Calculated properties

pristine NiSi(010) in the Pnma setting with b as the smallest lattice parameter, C atom (bonded to O, and to Ni of the surface) of intact adsorbed CO, areal coverage of 0.89 per square nanometer; r2SCAN ΔSCF on r2SCAN+rVV10 geometries (remark: its lab check passed, but had no case like this; the thin slab distorts; the surface is metastable, as it has a lower form); BE(C 1s) relative to the Fermi edge with single-line experimental calibration: 286.21 eV
surface decomposition of Ta(CH$_{3}$)$_{2}$* to Ta(CH$_{2}$)(CH$_{3}$)* + H* on the Al termination of Al$_{3}$Ta(110); optB88-vdW//rev-vdW-DF2 (remark: the same calculation in rev-vdW-DF2 missed its lab check; the barrier may be too low, as DFT didn't follow the whole path); barrier height from the adsorbed reactant to the transition state: 0.65 eV
non-crystalline In-Ga oxide of metal composition In:Ga = 1:1, In atom (neighbours O at 2.12, 2.12, 2.14 and 2.27 Å; H at 1.78 and 2.34 Å; nearest metal Ga at 3.07 Å; 1.78 Å from the defect) at an O vacancy holding two H (charge 0; as two H on metals; the missing O was bonded to 2 In and 1 Ga; nearest metals Ga at 1.9 Å, In at 2.1 Å, In at 2.2 Å, Ga at 3.6 Å and In at 3.7 Å); LAK on r2SCAN geometries (remark: such values missed their lab check, which had only other elements; a learned potential made the glass); indium-115 quadrupolar coupling C_Q: -336 MHz; asymmetry parameter of the nuclear quadrupole interaction: 0.63
In/Ta co-substituted Pca2₁ Hf$_{0.5}$Zr$_{0.5}$O$_{2}$ (In on 6.25% of cation sites, Ta on 6.25% of cation sites), σ = 0, Hf$_{14}$Zr$_{14}$In$_{2}$Ta$_{2}$O$_{64}$ SQS (one configuration), monodomain, direction 1 = longest axis, direction 3 = +P defined from the fluorite structure; DFT (PBEsol) (remark: not checked against measurements); elastic constant C$_{44}$: 84 GPa; elastic constant C$_{55}$: 84 GPa; elastic constant C$_{66}$: 122 GPa
water-induced splitting of the Si–N linkage of Si(NHSiH$_{3}$)$_{2}$F-NHSiH$_{3}$ (a molecular model of silicon nitride) in aqueous media, microsolvated by 3 additional waters, in pure water, associative channel; DLPNO-CCSD(T)/CBS//B3LYP-D4 plus ωB97M-V/SMD solvation (remark: this method missed its lab check); relative free energy of the product complex (PC) at 25 °C, with the sum of the isolated reactants set to zero: -18.4 kJ/mol
a-WO$_{3}$ with 4.1 OH/nm² (W native oxide model), reaction O-H* + Hf(NMe2)4 → O-Hf(NMe2)3* + HNMe2 (Hf(NMe2)4 = tetrakis(dimethylamido)hafnium) at a full inhibitor layer of acetic acid (bound by AcOH + OH* → C2H3O2* + H2O; 3.4 per nm²), 1.46 nm² surface unit cell; rev-vdW-DF2//r2SCAN+rVV10 (remark: not checked against measurements; from a constrained structure, not a true saddle; may be too low, as electrons probably enter the slab's coarsely sampled conduction band; one patch of a glass that a learned potential made; the true top may be higher); E$_{TS}$ relative to the separated reactants: -0.64 eV; activation energy from the adsorbed state: 0.74 eV; inhibitor-induced shift in transition-state energy (inhibited minus uninhibited surface, each at its best site): 0.46 eV
gaseous BiCl2⁻, triplet, anion of: bismuth dichloride; r2SCAN-D4//ωB97X-D3(BJ); singlet–triplet electronic energy gap (E$_{S}$ − E$_{T}$): 0.37 eV
wurtzite GaN co-doped with Zn (16.7% of cation sites) and Si (16.7% of cation sites), (0001) layer biaxially strained by -2%, one Ga$_{32}$Zn$_{8}$Si$_{8}$N$_{48}$ quasirandom cell, no configurational averaging; r2SCAN+rVV10; effective coordination number (ECN) of Ga: 3.9; d$_{mean}$(Ga), bond length: 1.917 Å; effective coordination number (ECN) of Zn: 3.9; d$_{mean}$(Zn), bond length: 1.985 Å; effective coordination number (ECN) of Si: 3.9; d$_{mean}$(Si), bond length: 1.757 Å